Calculated properties

compound, method, dipole moment μ [D]
gaseous WO2(NH2)Cl, ωB97X-D3(BJ), 4.12